Relaxed structures from a DFT study of NbSi2 (P6222); C40 structure, in shear on (0001) along [-12-10]

They can include metastable forms, forms that only their symmetry keeps from distorting, and reference structures, such as a clean host or a free molecule. Many lattices were held, and may come from another functional.

The crystal (NbSi2), relaxed in r2SCAN with its shear strain held at 1.4% and its other strains free:
{"group": "C2", "cell": {"a": 4.795, "b": 8.306, "c": 6.581, "beta": 90.8}, "sites": [["Nb", "2b", 0, 0.4993, 0.5], ["Nb", "4c", 0.2488, 0.7504, 0.1667], ["Si", "2b", 0, 0.1575, 0.5], ["Si", "2b", 0, 0.8408, 0.5], ["Si", "4c", 0.2363, 0.0796, 0.1664], ["Si", "4c", 0.2388, 0.9212, 0.8331]]}

The crystal (NbSi2), relaxed in r2SCAN with its shear strain held at 3.5% and its other strains free:
{"group": "C2", "cell": {"a": 4.795, "b": 8.304, "c": 6.588, "beta": 92.0}, "sites": [["Nb", "2b", 0, 0.4983, 0.5], ["Nb", "4c", 0.2472, 0.7511, 0.1667], ["Si", "2b", 0, 0.1561, 0.5], ["Si", "2b", 0, 0.8393, 0.5], ["Si", "4c", 0.2344, 0.0802, 0.166], ["Si", "4c", 0.2409, 0.9218, 0.8328]]}

The crystal (NbSi2), relaxed in r2SCAN with its shear strain held at 7% and its other strains free:
{"group": "C2", "cell": {"a": 4.792, "b": 8.298, "c": 6.611, "beta": 93.99}, "sites": [["Nb", "2b", 0, 0.4966, 0.5], ["Nb", "4c", 0.2446, 0.7522, 0.167], ["Si", "2b", 0, 0.154, 0.5], ["Si", "2b", 0, 0.8369, 0.5], ["Si", "4c", 0.232, 0.0815, 0.1651], ["Si", "4c", 0.2446, 0.9225, 0.8325]]}

The crystal (NbSi2), relaxed in r2SCAN with its shear strain held at 10.5% and its other strains free:
{"group": "C2", "cell": {"a": 4.788, "b": 8.289, "c": 6.651, "beta": 95.96}, "sites": [["Nb", "2a", 0, 0.4948, 0], ["Nb", "4c", 0.2422, 0.7533, 0.6673], ["Si", "2a", 0, 0.1519, 0], ["Si", "2a", 0, 0.8344, 0], ["Si", "4c", 0.2306, 0.0829, 0.664], ["Si", "4c", 0.2483, 0.9232, 0.3323]]}

The crystal (NbSi2), relaxed in r2SCAN with its shear strain held at 14% and its other strains free:
{"group": "C2", "cell": {"a": 4.783, "b": 8.279, "c": 6.707, "beta": 97.89}, "sites": [["Nb", "2a", 0, 0.4929, 0], ["Nb", "4c", 0.2404, 0.7545, 0.6682], ["Si", "2a", 0, 0.1499, 0], ["Si", "2a", 0, 0.8318, 0], ["Si", "4c", 0.23, 0.0846, 0.6626], ["Si", "4c", 0.2483, 0.4237, 0.6676]]}

The crystal (NbSi2), relaxed in r2SCAN with its shear strain held at 17.5% and its other strains free:
{"group": "C2", "cell": {"a": 4.776, "b": 8.265, "c": 6.781, "beta": 99.78}, "sites": [["Nb", "2b", 0, 0.491, 0.5], ["Nb", "4c", 0.2393, 0.7557, 0.1694], ["Si", "2b", 0, 0.1479, 0.5], ["Si", "2b", 0, 0.829, 0.5], ["Si", "4c", 0.2307, 0.0864, 0.1608], ["Si", "4c", 0.2451, 0.4239, 0.1674]]}

The crystal (NbSi2), relaxed in r2SCAN with its shear strain held at 24.5% and its other strains free:
{"group": "C2", "cell": {"a": 4.842, "b": 8.266, "c": 6.877, "beta": 103.56}, "sites": [["Nb", "2b", 0, 0.4924, 0.5], ["Nb", "4c", 0.1807, 0.7512, 0.1839], ["Si", "2b", 0, 0.1442, 0.5], ["Si", "2b", 0, 0.8331, 0.5], ["Si", "4c", 0.17, 0.1015, 0.1664], ["Si", "4c", 0.1743, 0.4124, 0.1616]]}

The crystal (NbSi2), relaxed in r2SCAN with its shear strain held at 22.75% and its other strains free:
{"group": "C2", "cell": {"a": 4.78, "b": 8.238, "c": 6.901, "beta": 102.53}, "sites": [["Nb", "2a", 0, 0.4897, 0], ["Nb", "4c", 0.2223, 0.757, 0.6769], ["Si", "2a", 0, 0.1449, 0], ["Si", "2a", 0, 0.8281, 0], ["Si", "4c", 0.22, 0.0897, 0.658], ["Si", "4c", 0.2274, 0.4219, 0.6655]]}

The crystal (NbSi2), relaxed in r2SCAN with its shear strain held at 21% and its other strains free:
{"group": "C2", "cell": {"a": 4.772, "b": 8.246, "c": 6.869, "beta": 101.6}, "sites": [["Nb", "2a", 0, 0.4898, 0], ["Nb", "4c", 0.2346, 0.7567, 0.6722], ["Si", "2a", 0, 0.1463, 0], ["Si", "2a", 0, 0.8274, 0], ["Si", "4c", 0.2292, 0.0881, 0.6588], ["Si", "4c", 0.2393, 0.4235, 0.6669]]}

The crystal (NbSi2), relaxed in r2SCAN with its shear strain held at 22.32% and its other strains free:
{"group": "C2", "cell": {"a": 4.773, "b": 8.24, "c": 6.9, "beta": 102.29}, "sites": [["Nb", "2a", 0, 0.4897, 0], ["Nb", "4c", 0.2288, 0.7569, 0.6747], ["Si", "2a", 0, 0.1456, 0], ["Si", "2a", 0, 0.8275, 0], ["Si", "4c", 0.2254, 0.0888, 0.658], ["Si", "4c", 0.2339, 0.4229, 0.6664]]}

The crystal (NbSi2), relaxed in r2SCAN with its shear strain held at 21.44% and its other strains free:
{"group": "C2", "cell": {"a": 4.772, "b": 8.244, "c": 6.88, "beta": 101.83}, "sites": [["Nb", "2b", 0, 0.4898, 0.5], ["Nb", "4c", 0.233, 0.7568, 0.173], ["Si", "2b", 0, 0.1461, 0.5], ["Si", "2b", 0, 0.8274, 0.5], ["Si", "4c", 0.2281, 0.0883, 0.1585], ["Si", "4c", 0.2377, 0.4233, 0.1668]]}

The crystal (NbSi2), relaxed in r2SCAN with its shear strain held at 21.88% and its other strains free:
{"group": "C2", "cell": {"a": 4.773, "b": 8.243, "c": 6.89, "beta": 102.06}, "sites": [["Nb", "2a", 0, 0.4896, 0], ["Nb", "4c", 0.2312, 0.7569, 0.6738], ["Si", "2a", 0, 0.1458, 0], ["Si", "2a", 0, 0.8274, 0], ["Si", "4c", 0.2271, 0.0886, 0.6583], ["Si", "4c", 0.236, 0.4231, 0.6665]]}

The crystal (NbSi2), relaxed in PBEsol with its shear strain held at 1.4% and its other strains free:
{"group": "C2", "cell": {"a": 4.77, "b": 8.262, "c": 6.577, "beta": 90.8}, "sites": [["Nb", "2b", 0, 0.4993, 0.5], ["Nb", "4c", 0.2488, 0.7505, 0.1667], ["Si", "2b", 0, 0.1586, 0.5], ["Si", "2b", 0, 0.8394, 0.5], ["Si", "4c", 0.238, 0.0802, 0.1664], ["Si", "4c", 0.2408, 0.9206, 0.8331]]}

The crystal (NbSi2), relaxed in PBEsol with its shear strain held at 3.5% and its other strains free:
{"group": "C2", "cell": {"a": 4.77, "b": 8.26, "c": 6.584, "beta": 92.0}, "sites": [["Nb", "2a", 0, 0.4982, 0], ["Nb", "4c", 0.2471, 0.7512, 0.6667], ["Si", "2a", 0, 0.1571, 0], ["Si", "2a", 0, 0.8379, 0], ["Si", "4c", 0.236, 0.081, 0.666], ["Si", "4c", 0.243, 0.9213, 0.3329]]}

The crystal (NbSi2), relaxed in PBEsol with its shear strain held at 7% and its other strains free:
{"group": "C2", "cell": {"a": 4.768, "b": 8.255, "c": 6.606, "beta": 94.0}, "sites": [["Nb", "2a", 0, 0.4963, 0], ["Nb", "4c", 0.2443, 0.7523, 0.6669], ["Si", "2a", 0, 0.1548, 0], ["Si", "2a", 0, 0.8353, 0], ["Si", "4c", 0.2333, 0.0823, 0.6652], ["Si", "4c", 0.2469, 0.9221, 0.3326]]}

The crystal (NbSi2), relaxed in PBEsol with its shear strain held at 10.5% and its other strains free:
{"group": "C2", "cell": {"a": 4.766, "b": 8.247, "c": 6.643, "beta": 95.97}, "sites": [["Nb", "2a", 0, 0.4944, 0], ["Nb", "4c", 0.2418, 0.7534, 0.6673], ["Si", "2a", 0, 0.1525, 0], ["Si", "2a", 0, 0.8325, 0], ["Si", "4c", 0.2315, 0.0839, 0.6643], ["Si", "4c", 0.2492, 0.4229, 0.6676]]}

The crystal (NbSi2), relaxed in PBEsol with its shear strain held at 14% and its other strains free:
{"group": "C2", "cell": {"a": 4.762, "b": 8.239, "c": 6.696, "beta": 97.9}, "sites": [["Nb", "2a", 0, 0.4924, 0], ["Nb", "4c", 0.2398, 0.7546, 0.668], ["Si", "2a", 0, 0.1502, 0], ["Si", "2a", 0, 0.8297, 0], ["Si", "4c", 0.2304, 0.0856, 0.6631], ["Si", "4c", 0.2456, 0.4236, 0.6675]]}

The crystal (NbSi2), relaxed in PBEsol with its shear strain held at 17.5% and its other strains free:
{"group": "C2", "cell": {"a": 4.758, "b": 8.224, "c": 6.766, "beta": 99.79}, "sites": [["Nb", "2a", 0, 0.4902, 0], ["Nb", "4c", 0.2385, 0.7558, 0.6691], ["Si", "2a", 0, 0.148, 0], ["Si", "2a", 0, 0.8269, 0], ["Si", "4c", 0.2306, 0.0876, 0.6616], ["Si", "4c", 0.2426, 0.424, 0.6673]]}

The crystal (NbSi2), relaxed in PBEsol with its shear strain held at 24.5% and its other strains free:
{"group": "C2", "cell": {"a": 4.825, "b": 8.206, "c": 6.863, "beta": 103.58}, "sites": [["Nb", "2a", 0, 0.4915, 0], ["Nb", "4c", 0.1818, 0.7518, 0.6827], ["Si", "2a", 0, 0.145, 0], ["Si", "2a", 0, 0.8304, 0], ["Si", "4c", 0.1732, 0.1002, 0.6661], ["Si", "4c", 0.1773, 0.4145, 0.6619]]}

The crystal (NbSi2), relaxed in PBEsol with its shear strain held at 22.75% and its other strains free:
{"group": "C2", "cell": {"a": 4.817, "b": 8.206, "c": 6.823, "beta": 102.66}, "sites": [["Nb", "2a", 0, 0.4913, 0], ["Nb", "4c", 0.1919, 0.7535, 0.6819], ["Si", "2a", 0, 0.1448, 0], ["Si", "2a", 0, 0.8304, 0], ["Si", "4c", 0.1868, 0.0981, 0.6632], ["Si", "4c", 0.1892, 0.4152, 0.6618]]}

The crystal (NbSi2), relaxed in PBEsol with its shear strain held at 21.88% and its other strains free:
{"group": "C2", "cell": {"a": 4.759, "b": 8.204, "c": 6.868, "beta": 102.09}, "sites": [["Nb", "2a", 0, 0.489, 0], ["Nb", "4c", 0.2279, 0.7569, 0.674], ["Si", "2a", 0, 0.1454, 0], ["Si", "2a", 0, 0.8254, 0], ["Si", "4c", 0.2242, 0.0899, 0.6595], ["Si", "4c", 0.2324, 0.4233, 0.6665]]}

The crystal (NbSi2), relaxed in PBEsol with its shear strain held at 21% and its other strains free:
{"group": "C2", "cell": {"a": 4.758, "b": 8.208, "c": 6.848, "beta": 101.63}, "sites": [["Nb", "2a", 0, 0.4889, 0], ["Nb", "4c", 0.232, 0.7568, 0.6725], ["Si", "2a", 0, 0.1458, 0], ["Si", "2a", 0, 0.8254, 0], ["Si", "4c", 0.2271, 0.0896, 0.66], ["Si", "4c", 0.2358, 0.4236, 0.6667]]}

The crystal (NbSi2), relaxed in RPBE with its shear strain held at 1.4% and its other strains free:
{"group": "C2", "cell": {"a": 4.832, "b": 8.369, "c": 6.64, "beta": 90.8}, "sites": [["Nb", "2a", 0, 0.4993, 0], ["Nb", "4c", 0.2489, 0.7504, 0.6667], ["Si", "2a", 0, 0.1581, 0], ["Si", "2a", 0, 0.8401, 0], ["Si", "4c", 0.2372, 0.0799, 0.6664], ["Si", "4c", 0.2399, 0.9209, 0.3331]]}

The crystal (NbSi2), relaxed in RPBE with its shear strain held at 3.5% and its other strains free:
{"group": "C2", "cell": {"a": 4.832, "b": 8.367, "c": 6.647, "beta": 92.0}, "sites": [["Nb", "2b", 0, 0.4983, 0.5], ["Nb", "4c", 0.2472, 0.7511, 0.1667], ["Si", "2b", 0, 0.1567, 0.5], ["Si", "2b", 0, 0.8386, 0.5], ["Si", "4c", 0.2353, 0.0806, 0.166], ["Si", "4c", 0.242, 0.9215, 0.8328]]}

The crystal (NbSi2), relaxed in RPBE with its shear strain held at 7% and its other strains free:
{"group": "C2", "cell": {"a": 4.83, "b": 8.361, "c": 6.671, "beta": 93.99}, "sites": [["Nb", "2a", 0, 0.4965, 0], ["Nb", "4c", 0.2445, 0.7522, 0.6669], ["Si", "2a", 0, 0.1546, 0], ["Si", "2a", 0, 0.8361, 0], ["Si", "4c", 0.2327, 0.0819, 0.6652], ["Si", "4c", 0.2457, 0.9223, 0.3326]]}

The crystal (NbSi2), relaxed in RPBE with its shear strain held at 10.5% and its other strains free:
{"group": "C2", "cell": {"a": 4.827, "b": 8.353, "c": 6.71, "beta": 95.96}, "sites": [["Nb", "2a", 0, 0.4947, 0], ["Nb", "4c", 0.242, 0.7533, 0.6674], ["Si", "2a", 0, 0.1526, 0], ["Si", "2a", 0, 0.8336, 0], ["Si", "4c", 0.2311, 0.0834, 0.6643], ["Si", "4c", 0.2495, 0.9229, 0.3325]]}

The crystal (NbSi2), relaxed in RPBE with its shear strain held at 14% and its other strains free:
{"group": "C2", "cell": {"a": 4.824, "b": 8.344, "c": 6.765, "beta": 97.9}, "sites": [["Nb", "2a", 0, 0.4928, 0], ["Nb", "4c", 0.2401, 0.7544, 0.668], ["Si", "2a", 0, 0.1505, 0], ["Si", "2a", 0, 0.831, 0], ["Si", "4c", 0.2305, 0.0851, 0.663], ["Si", "4c", 0.247, 0.4234, 0.6675]]}

The crystal (NbSi2), relaxed in RPBE with its shear strain held at 17.5% and its other strains free:
{"group": "C2", "cell": {"a": 4.82, "b": 8.331, "c": 6.839, "beta": 99.78}, "sites": [["Nb", "2a", 0, 0.4907, 0], ["Nb", "4c", 0.239, 0.7556, 0.6692], ["Si", "2a", 0, 0.1483, 0], ["Si", "2a", 0, 0.8282, 0], ["Si", "4c", 0.2312, 0.087, 0.6614], ["Si", "4c", 0.2439, 0.4238, 0.6673]]}

The crystal (NbSi2), relaxed in RPBE with its shear strain held at 24.5% and its other strains free:
{"group": "C2", "cell": {"a": 4.888, "b": 8.321, "c": 6.938, "beta": 103.56}, "sites": [["Nb", "2b", 0, 0.4921, 0.5], ["Nb", "4c", 0.1808, 0.7513, 0.1839], ["Si", "2b", 0, 0.1445, 0.5], ["Si", "2b", 0, 0.8322, 0.5], ["Si", "4c", 0.1706, 0.1011, 0.1663], ["Si", "4c", 0.1752, 0.4132, 0.1614]]}

The crystal (NbSi2), relaxed in RPBE with its shear strain held at 22.75% and its other strains free:
{"group": "C2", "cell": {"a": 4.883, "b": 8.326, "c": 6.893, "beta": 102.66}, "sites": [["Nb", "2a", 0, 0.4926, 0], ["Nb", "4c", 0.1884, 0.7525, 0.6831], ["Si", "2a", 0, 0.1449, 0], ["Si", "2a", 0, 0.8328, 0], ["Si", "4c", 0.1816, 0.099, 0.6635], ["Si", "4c", 0.1845, 0.4133, 0.6615]]}

The crystal (NbSi2), relaxed in RPBE with its shear strain held at 21.88% and its other strains free:
{"group": "C2", "cell": {"a": 4.822, "b": 8.306, "c": 6.947, "beta": 102.07}, "sites": [["Nb", "2a", 0, 0.4897, 0], ["Nb", "4c", 0.2283, 0.7566, 0.6742], ["Si", "2a", 0, 0.1459, 0], ["Si", "2a", 0, 0.8271, 0], ["Si", "4c", 0.2251, 0.0892, 0.6591], ["Si", "4c", 0.2336, 0.4228, 0.6663]]}

The crystal (NbSi2), relaxed in RPBE with its shear strain held at 20.26% and its other strains free:
{"group": "C2", "cell": {"a": 4.817, "b": 8.316, "c": 6.911, "beta": 101.22}, "sites": [["Nb", "2a", 0, 0.4901, 0], ["Nb", "4c", 0.2355, 0.7562, 0.6711], ["Si", "2a", 0, 0.1472, 0], ["Si", "2a", 0, 0.8271, 0], ["Si", "4c", 0.2298, 0.0879, 0.6597], ["Si", "4c", 0.2404, 0.4237, 0.6672]]}

The crystal (NbSi2), relaxed in RPBE with its shear strain held at 21% and its other strains free:
{"group": "C2", "cell": {"a": 4.819, "b": 8.311, "c": 6.927, "beta": 101.61}, "sites": [["Nb", "2a", 0, 0.4897, 0], ["Nb", "4c", 0.2335, 0.7565, 0.6722], ["Si", "2a", 0, 0.1465, 0], ["Si", "2a", 0, 0.8269, 0], ["Si", "4c", 0.2287, 0.0886, 0.6595], ["Si", "4c", 0.2381, 0.4234, 0.6668]]}
